Simulation summary

Compound & Space group & Method & Result & measured \\
\hline
Li2Ba3CuAs3 & P-6m2 & PBE, averaged at 300 K & average hole effective mass 0.41 m_e & - \\
Pb2O4Se & #12 & r2SCAN+rVV10 & net magnetization 0.00 μB/atom & - \\
B8S15 & #8 & an independent-particle absorption spectrum (r2SCAN, shifted to HSE06's gap) & 589 nm birefringence 0.527; refractive index at 589 nm 1.88; calculated absorption onset offset E_onset − E_g 0.09 eV & - \\
Zr3P & #82 & r2SCAN meta-GGA & net magnetization 0.00 μB/atom & - \\
rocksaline WMgN2 & - & DD-r2SCANH with spin-orbit coupling & calculated energy band gap 1.61 eV & - \\
Ga4Sb2O9 & #165 & r2SCAN meta-GGA & ΔH_f -1.82 eV atom⁻¹ & - \\
Pd5Th & #189 & anisotropic Eliashberg theory in PBEsol & superconducting critical temperature T_c (anisotropic Migdal–Eliashberg) 0.0 K & - \\
AlKSiO4 & #159 & r2SCAN+rVV10 & ΔH_f -3.06 eV atom⁻¹ & AlKSiO4 (kaliophilite): formation enthalpy -2124.7 kJ/mol (298.15 K) \\